{"compound": "barium silver phosphide BaAgP", "space_group": "P6_3/mmc, No. 194", "system": "temperature: 300", "method": "Boltzmann equation in r²SCAN+rVV10", "average lattice thermal conductivity at room temperature from the Boltzmann transport equation with r2SCAN [W/(m K)]": 4.33, "lattice thermal conductivity along the least conductive direction at room temperature (BTE, r2SCAN) [W/(m K)]": 4.30, "ratio of κ_L in the most conductive direction to that in the least conductive at room temperature (Boltzmann transport, r²SCAN)": 1.02, "average relative linewidth ⟨Γ/ω⟩ at room temperature from the r2SCAN phonon Boltzmann equation [%]": 1.24, "proportion of κ_L due to wave-like phonon tunnelling at room temperature (Boltzmann equation, r2SCAN) [%]": 2.04}
{"compound": "Zr-Re compound Zr13Re2", "space_group": "I4/m, No. 87", "method": "r²SCAN, from the optical spectrum", "intraband plasma frequency [eV]": 2.42}
{"compound": "InRh3S6", "space_group": "I41/amd", "system": "temperature: 900, bands: hse06, carriers: holes, doping: 19", "method": "strained cells' levels (r²SCAN, without spin-orbit coupling)", "DP constant for holes [eV]": 1.2}
{"compound": "Ni4Nb2O9", "space_group": "P-3c1", "method": "r²SCAN+U", "magnetization M [μB/atom]": 0.00}
{"compound": "SrAgCuSiTe4", "space_group": "P3_1, No. 144", "method": "DFT-r2SCAN", "theoretical E_g [eV]": 1.23}
{"compound": "KOsO3", "space_group": "R-3", "method": "r²SCAN+rVV10", "shear modulus G [GPa]": 32, "Young modulus [GPa]": 85}
{"compound": "Ag2CuPSe4(101)", "space_group": "Pmn2_1, No. 31", "method": "DFT-r2SCAN", "surface formation energy [J/m^2]": 0.26}
{"compound": "hexagonal MnCoSi", "method": "DFT-r2SCAN", "theoretical E_g [eV]": 0.00}